DFT results

A primary N recoil in hexagonal gallium nitride (GaN) [P6₃mc, No. 186] (wurtzite, coordinated by 4 Ga, 192-atom supercell at 0 K, recoil direction about 3° from [112̄0] and 38° from the direction to a bonded neighbor, impact parameter 0.2 Å with the N atom 3.2 Å ahead, single trajectory at a recoil energy of 15.7 eV) was studied in r2SCAN molecular dynamics, where its number of surviving Ga vacancies equals 0.00, its number of surviving N vacancies equals 1, its number of displaced atoms remaining (interstitial, off-site or antisite) equals 2, its number of replacement atoms (excluding antisites) equals 0.00 and its final PKA displacement equals 2.5 angstrom.